Calculated properties

r²SCAN+rVV10 predicts that a top Cu atom (originally bonded to 3 Cl) carrying 1 acnac (the surface has 1 Cl fewer; acnac = 4-iminopent-2-en-2-olate) on CuCl(110) (1.60 nm² cell) (remark: the whole slab distorted, so it may not be the real surface) has a Bader net atomic charge (NAC) of Cu of 0.66 e, a sum of the Bader charges of the ligands of -0.57 e, a distance the Cu atom is displaced outwards of -0.02 angstrom, a shortest Cu–surface bond length of 2.25 angstrom and a number of surface bonds retained by the Cu atom of 2.
DFT-r2SCAN predicts that interstitial copper in tetragonal germanium(IV) oxide has a Bader charge of the Cu atom in charge state +3 of 1.28 e, a Bader charge of the Cu atom in charge state +2 of 1.15 e and a Bader charge of the Cu atom in charge state +1 of 0.68 e.
DFT-r2SCAN predicts that interstitial copper in ordered Ga$_{0.75}$Al$_{0.25}$P (#215) (ordered alloy) has a Bader charge of the Cu atom in charge state +1 of 0.32 e and a Bader charge of the Cu atom in charge state 0 of 0.20 e.
DFT-r2SCAN predicts that Cu on La's site in hexagonal La2O3 (P-3m1) has a Bader charge of the Cu atom in charge state +4 of 1.27 e, a Bader charge of the Cu atom in charge state +3 of 1.26 e, a Bader charge of the Cu atom in charge state +2 of 1.26 e, a Bader charge of the Cu atom in charge state 0 of 1.23 e, a Bader charge of the Cu atom in charge state -1 of 1.07 e and a Bader charge of the Cu atom in charge state -2 of 0.58 e.
r²SCAN+rVV10 predicts that interstitial copper in ordered AlSb$_{0.75}$As$_{0.25}$ (#215) (ordered alloy) has a Bader charge of the Cu atom in charge state +1 of -0.09 e and a Bader charge of the Cu atom in charge state 0 of -0.08 e.
r²SCAN+rVV10 predicts that a top Cu atom (originally bonded to 4 Cl) carrying 2 SMe2 on CuCl$_{2}$ (001) (1.67 nm^2 surface supercell) (remark: a lower magnetic state may exist; a state may be metastable) has a Bader net atomic charge (NAC) of Cu of 0.87 e, a sum of the Bader charges of the ligands of 0.52 e, a distance the Cu atom is displaced outwards of 2.44 angstrom, a shortest Cu–surface bond length of 2.30 angstrom and a number of surface bonds retained by the Cu atom of 3.